DFT results

[r2SCAN] silicon in Fd-3m, ordered substitutional alloy with B occupying 1/8 of the Si sites, Si7B (P-43m), uncharged cell, pure shear stress on (111) along [11-2], other stresses zero: shear force per unit deformed area at 1.4% shear strain = 0.55 GPa, shear force per unit deformed area at 3.5% shear strain = 1.37 GPa, shear force per unit deformed area at 7% shear strain = 2.89 GPa, shear force per unit deformed area at 10.5% shear strain = 4.48 GPa, shear force per unit deformed area at 14% shear strain = 6.07 GPa, shear force per unit deformed area at 17.5% shear strain = 7.46 GPa
[RPBE] silicon nitride in P63/m, β-Si3N4 type, pure shear stress on the (11-20) plane in the [0001] direction: shear force per unit deformed area at 21% shear strain = 18.3 GPa, shear force per unit deformed area at 24.5% shear strain = 20.3 GPa, shear force per unit deformed area at 26.2% shear strain = 20.9 GPa, shear force per unit deformed area at 27.1% shear strain = 21.1 GPa, shear force per unit deformed area at 27.6% shear strain = 21.0 GPa
[r2SCAN] aluminum nitride in P63mc, wurtzite, (11-22)[11-2-3] shear, all other stress components relaxed: shear force per unit deformed area at 15.8% shear strain = 13.4 GPa, shear force per unit deformed area at 17.5% shear strain = 10.4 GPa
[PBEsol] silicon carbide in P63mc, 4H structure, (10-11)[-12-10] shear strain applied, other strain components free to relax: shear force per unit deformed area at 1.4% shear strain = 2.64 GPa, shear force per unit deformed area at 3.5% shear strain = 6.56 GPa, shear force per unit deformed area at 7% shear strain = 12.9 GPa, shear force per unit deformed area at 10.5% shear strain = 18.7 GPa, shear force per unit deformed area at 14% shear strain = 24.0 GPa, shear force per unit deformed area at 17.5% shear strain = 28.3 GPa
[r2SCAN] indium(III) phosphide in F-43m, ordered substitutional alloy with S occupying 1/8 of the P sites, In8P7S (F-43m), uncharged cell, pure shear stress on (111) along [11-2], other stresses zero: shear force per unit deformed area at 1.4% shear strain = 0.27 GPa, shear force per unit deformed area at 3.5% shear strain = 0.64 GPa, shear force per unit deformed area at 7% shear strain = 1.13 GPa, shear force per unit deformed area at 10.5% shear strain = 1.51 GPa, shear force per unit deformed area at 14% shear strain = 1.79 GPa, shear force per unit deformed area at 17.5% shear strain = 2.02 GPa
[RPBE] tungsten disilicide in I4/mmm, C11b crystal, shear plane (001), shear direction [110], cell otherwise free to relax: shear force per unit deformed area at 21% shear strain = 31.6 GPa, shear force per unit deformed area at 24.5% shear strain = 33.6 GPa, shear force per unit deformed area at 28% shear strain = 34.1 GPa, shear force per unit deformed area at 29.8% shear strain = 33.4 GPa, shear force per unit deformed area at 31.5% shear strain = 32.4 GPa
[r2SCAN] molybdenum disilicide in I4/mmm, C11b crystal, shear plane (001), shear direction [100], cell otherwise free to relax: shear force per unit deformed area at 21% shear strain = 36.3 GPa, shear force per unit deformed area at 23.2% shear strain = 37.0 GPa, shear force per unit deformed area at 23.9% shear strain = 37.0 GPa, shear force per unit deformed area at 24.5% shear strain = 36.8 GPa, shear force per unit deformed area at 25.4% shear strain = 36.1 GPa, shear force per unit deformed area at 26.2% shear strain = 34.7 GPa
[PBEsol] RuAl in Pm-3m, under a constant hydrostatic tension of 2 GPa, in shear on (110) along [001], other stresses relaxed, stress and strain counted from the hydrostatic state (remark: past the first instability in r2SCAN): shear force per unit deformed area at 21% shear strain = 17.9 GPa, shear force per unit deformed area at 22.5% shear strain = 17.9 GPa, shear force per unit deformed area at 24.5% shear strain = 17.8 GPa, shear force per unit deformed area at 28% shear strain = 17.3 GPa
[r2SCAN] C in Fd-3m, ordered alloy with Ga on 1 of 16 C sites, neutral C15Ga cell of symmetry F-43m, in shear on (111) along [11-2], other stresses relaxed: shear force per unit deformed area at 21% shear strain = 52.1 GPa, shear force per unit deformed area at 22.8% shear strain = 53.3 GPa, shear force per unit deformed area at 23.6% shear strain = 53.1 GPa, shear force per unit deformed area at 24.1% shear strain = 49.8 GPa
[RPBE] tantalum metal in Im-3m, shear plane (112), shear direction [11-1], remaining stresses zero: shear force per unit deformed area at 1.4% shear strain = 0.74 GPa, shear force per unit deformed area at 3.5% shear strain = 1.92 GPa, shear force per unit deformed area at 7% shear strain = 3.70 GPa, shear force per unit deformed area at 8.8% shear strain = 4.28 GPa, shear force per unit deformed area at 10.5% shear strain = 4.42 GPa
[PBEsol] gallium(III) nitride in P63mc, wurtzite, (11-22)[-1-123] shear, all other stress components relaxed: shear force per unit deformed area at 1.4% shear strain = 1.68 GPa, shear force per unit deformed area at 3.5% shear strain = 4.16 GPa, shear force per unit deformed area at 7% shear strain = 8.07 GPa, shear force per unit deformed area at 10.5% shear strain = 11.6 GPa, shear force per unit deformed area at 14% shear strain = 14.6 GPa, shear force per unit deformed area at 17.5% shear strain = 17.0 GPa